Simulation summary

Task: estimate the DD-PBE0 result for F_i defect in amorphous In-Ga oxide, cation ratio In:Ga = 1:1 (site where it relaxes to a fluoride ion in the -1 charge state, F coordinated to two Ga (2.00, 2.13 Å) and one In (2.31 Å), Fermi level at the CBM, referenced to ½F2) (remark: a learned potential made the glass; not checked against measurements; one site in one model; includes a lasting rearrangement of the glass).
Answer: formation energy (charge -1) -3.54 eV

Q: What does optB88-vdW//rev-vdW-DF2 give for MeCp-precovered Ir(211) (1.6 ligands/nm²) with adsorbed HCOO (supercell area of 1.82 nm²) (remark: the same calculation in rev-vdW-DF2 missed its lab check on clean surfaces)?
A: The formation energy (against H2O(g), CH4(g) and H2(g)) is 0.29 eV.

Q: What does HISS give for La_Si near the a-La2O3/a-SiO2 interface (0.6 Å into the amorphous SiO2 from interface 1, at a site bonded to 4 O, Fermi level at the VBM of amorphous La2O3, against double hcp La and Si) (remark: one site in one model; a hybrid's energy for a metal is a doubtful reference; not checked against measurements)?
A: The formation energy (charge -1) is 3.05 eV.

Q: What does r²SCAN give for Ga on Si's site near the interface of amorphous SiO2 on amorphous InGaZnO4 (0.3 Å into the amorphous SiO2 from interface 2, at a site bonded to 4 O, Fermi level at the VBM of amorphous InGaZnO4, against α-Ga and Si) (remark: one site in one model; not checked against measurements)?
A: The formation energy (charge 0) is 4.92 eV and the formation energy (charge -1) is 5.01 eV.

Task: estimate the rev-vdW-DF2 result for Al(N(CH3)2)Cp adsorbed on Al/Cu-terminated θ-CuAl2(101) (remark: this method missed its lab check).
Answer: formation energy (against Al(s), CH4(g), NH3(g) and H2(g)) 5.84 eV

Task: estimate the HSE result for an H interstitial near the SiO2/GaN(1-100) interface (5.3 Å into the GaN from interface 1, bonded to 1 N at charge +1, bonded to 3 Ga at charge -1, Fermi level at the VBM of GaN, against H2 molecules) (remark: one site in one model; not checked against measurements).
Answer: formation energy (charge 0) 2.98 eV and formation energy (charge -1) 4.90 eV

Task: estimate the RPBE//rev-vdW-DF2 result for CH3O adsorbed on Rh(111) precovered with 1.3 hfac per nm² (1.57 nm² cell, hfac: hexafluoroacetylacetonate) (remark: the same calculation in rev-vdW-DF2 missed its lab check on clean surfaces).
Answer: formation energy (against CH4(g), H2O(g) and H2(g)) 1.56 eV

Task: estimate the RPBE//rev-vdW-DF2 result for SiCl3 adsorbed on the Si-terminated Mo3Si(110) surface pre-covered by 8.9 O nm⁻² (supercell area of 1.35 nm²) (remark: the same calculation in rev-vdW-DF2 missed its lab check on clean surfaces; the layer has a lower arrangement that the search missed).
Answer: formation energy (against HCl(g), SiH4(g) and H2(g)) -1.71 eV

Q: What does r²SCAN give for interstitial H near the interface of SiO2 on 4H-SiC(11-20) (2.2 Å into the amorphous SiO2 from interface 1, bonded to 1 O at charge +1, bonded to 1 O at charge -1, Fermi level at the VBM of 4H-SiC, against H2 molecules) (remark: one site in one model; the defect moves or rebonds away from this site; the H stays a proton, with its electrons on the stack's own atoms; not checked against measurements)?
A: The formation energy (charge 0) is -0.45 eV.

Task: estimate the HSE result for Ga substituting for Al near the interface of Al2O3 with the cation-terminated In0.5Ga0.5As(001) surface (6.0 Å into the amorphous Al2O3 from interface 2, the lower cation-terminated (001) face of In0.5Ga0.5As against Al2O3, at a site bonded to 5 O, Fermi level at the VBM of In0.5Ga0.5As, against α-Ga and fcc Al) (remark: one site in one model; a hybrid's energy for a metal is a doubtful reference; not checked against measurements).
Answer: formation energy (charge 0) 2.93 eV

Task: estimate the HSE06 (relaxed in HSE06) result for F_i defect in amorphous Ga-Zn oxide, cation ratio Ga:Zn = 1:2 (at a site where it rests at charge -1 as a fluoride ion, with F bonded to Zn at 2.05 Å, Zn at 2.05 Å, Zn at 2.09 Å, Zn at 2.44 Å, Fermi level at the conduction band minimum, against ½F2) (remark: a learned potential made the glass; not checked against measurements; one site in one model).
Answer: formation energy (charge -1) -3.52 eV

Q: What does RPBE//rev-vdW-DF2 give for CFO adsorbed on Ru(0001) precovered with 9.8 O per nm² (1.02 nm² cell) (remark: the same calculation in rev-vdW-DF2 missed its lab check on clean surfaces)?
A: The formation energy (against H2O(g), CH4(g), HF(g) and H2(g)) is 2.97 eV.